[r2SCAN+rVV10] Cu2HgSiTe2Se2 (C2): net magnetic moment μ = 0.00 μB/atom
[r2SCAN meta-GGA] Rb17Na6InAl8F48 (R3m): bulk modulus B_0 = 46 GPa
[r2SCAN meta-GGA] CaAu3Al7 (R-3c), (11-20) face: γ_surf = 1.21 J/m²
[HSE06 hybrid DFT] InAl2Sb3 (Cmc2_1): computed energy band gap = 1.36 eV
[r2SCAN meta-GGA] Zr3Nb3CN5 (P4mm): ⟨γ⟩_Wulff = 1.33 J/m², surface area fraction of the dominant form on the equilibrium crystal shape = 65 %, flatness of the Wulff polyhedron = 1.1, Wulff shape elongation = 1, sphericity of the Wulff shape = 0.81, E_form (5 nm NP) = -1.288 eV atom⁻¹
[rev-vdW-DF2] Bi2TeS2 (R-3m): computed energy band gap = 0.67 eV
[HSE06 hybrid DFT] La2BeO4 (I4/mmm): computed energy band gap = 3.42 eV
[r2SCAN meta-GGA] MgZnBe2O4 (Pc): V/N = 9.0 Å3/atom
[r2SCAN meta-GGA] PrCoSn2 (P21/m), (100) surface: work function Φ = 3.47 eV
[HSE06 hybrid DFT] Ga2GeO5 (P2/m): computed minimum vertical gap between the valence and conduction bands = 4.31 eV
[r2SCAN meta-GGA] LaY7N8 (Fm-3m): shear modulus = 117 GPa, elastic modulus = 284 GPa
[HSE06 hybrid DFT] In3AlO6 (R3): V/N = 11.5 Å3/atom
[r2SCAN+rVV10] BaSb2Te4 (Pnma), (011) face: γ_surf = 0.39 J/m²
[the RPA on the rivals' mixture (on r2SCAN's orbitals)] HfTiN2 (R-3m): energy above the mixture of competing phases (RPA) = 19 meV atom⁻¹
[r2SCAN+rVV10] In6Al6SbAs11 (P222_1): V/N = 25.7 Å3/atom
[r2SCAN meta-GGA] Li3NbS4 (P-43m): V/N = 28.0 Å3/atom
[r2SCAN meta-GGA] Ca3LaN3 (P6_3/mmc), (21-30) face: γ_surf = 0.91 J/m²
[r2SCAN meta-GGA] TaPd12Al3 (P4/mmm): shear modulus = 70 GPa, elastic modulus = 186 GPa
[PET-MAD corrected by r2SCAN+U, by classical dynamics] BaMgO2 (P3121), element: O, temperature: 1200, vacancies: 2 (remark: an upper limit): log₁₀ of the oxygen self-diffusion coefficient (or its upper limit) from molecular dynamics with a DFT-corrected interatomic potential at 1200 K with 2% of O sites vacant = -8.04 cm²/s, base-10 logarithm of the partial ionic conductivity of oxygen at 1200 K with 2% of O sites unoccupied (value or upper bound) = -2.68 log₁₀ of S/cm
[HSE06 hybrid DFT] Bi12PdTa3O27F (P1): net magnetic moment μ = 0.00 μB/atom
[r2SCAN meta-GGA] ScInS2 (R-3m): mass density = 4.10 g cm⁻³, formation energy ΔE_cp relative to the most competing phases = 49 meV atom⁻¹, cohesion energy = 4.58 eV atom⁻¹
[r2SCAN+rVV10] Cs3Ag2H4Br4F5 (P-42m), (100) face: γ_surf = 0.19 J/m²
[r2SCANh] La8Ti7IrNb7MoO48 (P1): net magnetic moment μ = 0.00 μB/atom
[PBE0] MgSiO3 (P-1): computed minimum vertical gap between the valence and conduction bands = 7.17 eV, mass density = 3.02 g cm⁻³, formation energy ΔE_cp relative to the most competing phases = 28 meV atom⁻¹; vs expt.: MgSiO3 (enstatite, Pbca): band gap = 8.8 eV (300 K, normal-incidence specular reflectance), density = 3.21 g/cm³ (specific gravity)